Task: estimate the DFT (PBEsol) result for Ba₂Ti₃MnAs₄O₂ (Fmmm, No. 69).
Answer: energy of mixing from BaTi2As2O and BaMn2As2O in the P4/mmm structure -12.29 meV/atom, Poisson's ratio (Hill average) 0.272, longitudinal speed of sound in a polycrystal 4.759 km/s, transverse speed of sound in a polycrystal 2.663 km/s and elastic Debye temperature 331.2 K